Computed values

TiCl4/Cu2O(111), clean surface, molecularly adsorbed at 0.81 per nm²; r2SCAN+rVV10 (remark: distant slab atoms move, so it may depend on the cell's size; the surface is metastable, as it has a lower form); deformation energy of the substrate 1.33 eV; adsorbate distortion energy 1.68 eV; interaction energy between the distorted adsorbate and distorted surface -6.09 eV; E_ads,nl (nonlocal dispersion part of the adsorption energy) -0.52 eV; zero-point energy change upon adsorption (ΔZPE) 0.02 eV; highest harmonic wavenumber of the adsorbate 552 cm-1
La3Ga4Cl (I4/mcm), r2SCAN structure; r²SCAN; average carrier speed at the Fermi level 4.71 ×10⁵ m/s
the gas-phase reaction Co(MeCp)(C4H6) → Co(MeCp) + butadiene, C4H6: butadiene; PBE0-D3(BJ); minimum Co-C distance to the leaving ligand in the reactant 1.958 angstrom; maximum Co-C distance to the leaving ligand in the reactant 2.003 angstrom; total Wiberg-Mayer bond index to the leaving ligand 1.83; q_Bader(LG), reactant (LG = leaving group) -0.39 e; bond snapping energy (electronic, unrelaxed fragments) 434 kJ/mol
wurtzite GaN (P63mc), Sn on Ga's site, charge +1; r²SCAN; interatomic separation r(Sn-N) for the 3 N atoms closest to Sn 2.04 angstrom; stretching force constant between tin and each of its 3 nearest nitrogen atoms 12.8 eV/Å²; distance between Sn and its 4th closest N neighbour 2.06 angstrom; spring constant along the line from tin to the 4th closest nitrogen atom 11.9 eV/Å²
gas-phase dissociation Zn(Me-amd)2 → Zn(Me-amd) + Me-amd, Me-amd: N,N'-dimethylacetamidinato; PBE0-D3(BJ)//ωB97X-D3(BJ) (remark: not checked against measurements); BDE(0 K) 3.57 eV
aqueous binding of C2O4²⁻ to [Cu(H2O)6]²⁺ yielding [Cu(C2O4)(H2O)4] + 2 H2O, ligand, in any protonation state: oxalate; ωB97M-V/SMD//B3LYP-D4 with no outer waters (remark: this method missed its lab check; the method's mean absolute error on like measurements is 8.1 log units); decadic logarithm of the complexation constant at 25 °C 18.5; ΔG°_rxn(25 °C) -105.8 kJ/mol
α-cristobalite SiO2(101) surface with 4.9 single silanols/nm², etch step (*CH2)(*O)2SiF + H2O(g) → (*CH2)(*O)SiF(OH) + *OH (H2O breaking the Si-O back bond; CH2 in place of one of the site's O neighbours), computational cell spanning 1.63 nm² in the surface plane; HSE06-D3(BJ)//r2SCAN+rVV10 with a CCSD(T) cluster correction (remark: r2SCAN+rVV10 missed its lab check on barriers; a higher saddle may lie on the way); E(TS) − E(adsorbed reactants) 1.90 eV; transition state energy ETS referenced to the free reactants 1.29 eV; energy barrier for the reverse reaction 1.24 eV
bare Ru(0001) slab, surface Ru atom (bonded to H and 9 Ru; level with the adsorbate-free surface's top heavy atom; one of 4 alike) beside reacted Mo(C6H6)2 (split into C12H10Mo (on Ru) and 2 × H (on Ru)), coverage = 0.99/nm2; r2SCAN+rVV10 (remark: other products may be lower); Ru–H bond length 1.92 angstrom; shortest Ru-Ru bond distance 2.57 angstrom; length of the longest ruthenium–ruthenium bond 2.77 angstrom
pair of neutral As and Bi atoms in vacuum, state: lowest found, energy reference: free atoms; scalar-relativistic MP2 (remark: not checked against measurements; lacks spin-orbit coupling, which matters here); energy relative to the separated atoms at R = 1.8 Å 4.218 eV; energy relative to the separated atoms at R = 2 Å -0.746 eV; energy relative to the separated atoms at R = 2.2 Å -2.617 eV
MoO2I2/H2 process for Mo, MoO2I2(g) + 3 H2(g) → Mo(s) + 2 H2O(g) + 2 HI(g); ωB97M(2) with measured sublimation enthalpies (remark: the same calculation in ωB97M-V missed its lab check); reaction enthalpy at 298 K -0.01 eV
the reaction CCCCC* → CCC* + C2* on Al-terminated Al3Ta(110); r2SCAN+rVV10//rev-vdW-DF2 (remark: the same calculation in rev-vdW-DF2 missed its lab check); energy barrier for the surface reaction from the adsorbed initial state 0.94 eV
gas-phase protolysis Pt(CH3)2(cod) + HCl → Pt(CH3)(cod)Cl + CH4, cod: 1,5-cyclooctadiene; transition-state theory with Eckart tunneling on r2SCAN-D4//ωB97X-D3(BJ) (remark: the same calculation in ωB97M-V missed its lab check on rates); log₁₀ of the second-order rate constant (cm³ molecule⁻¹ s⁻¹) in the infinite-pressure limit at 100 °C -17.9; log₁₀ of the second-order rate constant (cm³ molecule⁻¹ s⁻¹) in the infinite-pressure limit at 200 °C -17.0; log₁₀ of the second-order rate constant (cm³ molecule⁻¹ s⁻¹) in the infinite-pressure limit at 300 °C -16.4; log₁₀ of the second-order rate constant (cm³ molecule⁻¹ s⁻¹) in the infinite-pressure limit at 400 °C -16.0